| compound | case | theory | remark | intrinsic activation energy of the surface step, from the adsorbed reactant [eV] | ETS relative to the gas-phase reactant [eV] | ΔEa,app (covered − clean), with gas-phase reference states [eV] |
|---|---|---|---|---|---|---|
| dissociation of adsorbed MoO₂Cl₂ into adsorbed MoO₂Cl and Cl on NH-precovered Mo(110) (10.7 NH per nm²) | 1.12 nm² cell | RPBE//rev-vdW-DF2 | the layer rearranges into a higher form than its reference, and a lower one may exist; only an estimate, as no saddle converged | 0.68 | 0.24 | 2.64 |